formula & system & theory & remark & solute binding energy at the most stable site relative to a substitutional site in bulk RuAl, negative if bound [eV] \\
\hline
RuAl (CsCl prototype), Σ3 (111)[1-10] symmetric tilt grain boundary, Mg on Al site & one solute atom per 0.62 nm² & DFT (PBEsol) & not checked against measurements & -1.00 \\